r2SCAN gives Mo3Fe8Ru in P3m1 a resistivity times mean free path along worst axis of 20.5 ×10⁻¹⁶ Ω m² and a spin polarisation of current of 15 %.
r2SCAN predicts that LaNiAl11 in C2/m (remark: metallic, and in good metals electrons carry most of the heat) has a bulk over shear modulus of 2.16, a longitudinal sound speed of 6.22 km/s, a transverse sound speed of 3.33 km/s, a mean sound speed of 3.72 km/s, a Debye temperature of 431 K and a minimum lattice thermal conductivity of 1.1 W/(m K).